Calculated properties

InGa3SbAs3 (space group Amm2); r2SCAN+D3(BJ); volume: 25.2 Å3/atom
Nb6GaBi (space group Pm-3); vdW-DF3-opt1; volume: 18.0 Å3/atom
ordered In0.25Al0.75Sb (space group P3m1), +3% (11-20) biaxial strain; HSE06; volume: 32.0 Å3/atom
ordered Sc0.5Al0.5N (space group Pmmn), +1.5% [100] uniaxial strain; rSCAN; volume: 10.0 Å3/atom